Computed values

DFT-r2SCAN predicts that Y3LuO6 [Cm] has a hole effective mass (harmonic mean over directions) of 0.969 m_0, a frequency of the highest optical mode at Γ in the computed cell of 609.2 1/cm and a ΔE_mix vs. P3̄m1 Y₂O₃ and P3̄m1 Lu₂O₃ of 1.869 meV per atom.

PBE+D3 gives orthorhombic GeHg₂O₄ [Fddd] (remark: doubtful) a hole effective mass (harmonic mean over directions) of 1.930 m_0.

DFT-PBE predicts that rhombohedral AlInO₃ [R32] (remark: doubtful) has a hole effective mass (harmonic mean over directions) of 1.856 m_0.

DFT-PBE predicts that rhombohedral Al₃As₃In₂P₂ [R3m] has a hole effective mass (harmonic mean over directions) of 0.205 m_0, a shear modulus (VRH average) of 35.47 GPa, a modulus of elasticity (Hill average) of 89.75 GPa, a c11 of 117.1 GPa and a c12 of 39.84 GPa.

DFT (LDA) predicts that monoclinic MoS₅SeW₂ [Cm] has a hole effective mass (harmonic mean over directions) of 0.677 m_0.

DFT-PBE predicts that Ga2Al3AsSb4 [Imm2] has a hole effective mass (harmonic mean over directions) of 0.090 m_0, a shear modulus (VRH average) of 30.45 GPa, a modulus of elasticity (Hill average) of 76.00 GPa, a Hill-averaged Poisson ratio of 0.248 and a H_V (empirical estimate) of 4.598 GPa.

DFT-r2SCAN gives rhombohedral AlO₃Sc [R3̄c] a hole effective mass (harmonic mean over directions) of 0.936 m_0 and a frequency of the highest optical mode at Γ in the computed cell of 771.1 1/cm.

DFT-PBE predicts that monoclinic AlGaIn₂Mg₂O₈ [Pm] (remark: doubtful) has a hole effective mass (harmonic mean over directions) of 3.040 m_0.

DFT-r2SCAN predicts that beta-N₄Sn₃ (remark: doubtful) has a hole effective mass (harmonic mean over directions) of 2.343 m_0.

LDA (VWN) gives hexagonal MoTe₂ (remark: doubtful) a hole effective mass (harmonic mean over directions) of 1.510 m_0.

DFT-PBE predicts that triclinic CGeO₄ [P1] (remark: doubtful) has a hole effective mass (harmonic mean over directions) of 4.656 m_0.

DFT-PBEsol gives Mg3ZnSe4 [P-43m] a hole effective mass (harmonic mean over directions) of 0.415 m_0, a shear modulus (VRH average) of 17.07 GPa, a modulus of elasticity (Hill average) of 46.12 GPa, a frequency of the highest optical mode at Γ in the computed cell of 305.0 1/cm, a ΔE_mix vs. F4̄3m ZnSe and F4̄3m MgSe of 11.88 meV per atom and a Hill-averaged Poisson ratio of 0.351.

DFT-PBE predicts that orthorhombic Pb₄S₄SeSn₂Te [Amm2] has a hole effective mass (harmonic mean over directions) of 0.619 m_0.

LDA (VWN) predicts that 2H-S₂Sn [P3̄m1] has a hole effective mass (harmonic mean over directions) of 0.667 m_0.

revTPSS predicts that monoclinic HfO₈Ti₂V [Pm] (remark: doubtful) has a hole effective mass (harmonic mean over directions) of 4.913 m_0.

r²SCAN+SOC predicts that Mg2CdZn2S5 [R3m] has a hole effective mass (harmonic mean over directions) of 0.758 m_0.